Formula  Symmetry  Method  Modulus of elasticity in shear [GPa]  Young's modulus E [GPa]
Pb2Mg5Se7  R-3m  r2SCAN+rVV10  38  95
cubic Laves phase TaBe2  -  r²SCAN  134  319
PtB  P6_3/mmc  r²SCAN  48  137
rock-salt BaSe  Fm-3m  r²SCAN  23  57
RbNbO3  P4/mbm  r2SCAN+rVV10  63  159
Cd3O2Cl2  P2_1/c  r²SCAN  23  62
CaRh4As3  P4/mmm  r²SCAN  60  157
HfBeBi  R-3m  r²SCAN  16  41
RbScSnO4  Pmn2_1  r2SCAN+rVV10  37.4  96.4
Pd3Tl  Pm-3m  r²SCAN  23  66
AlB2-type WB2  P6/mmm  r²SCAN  158  410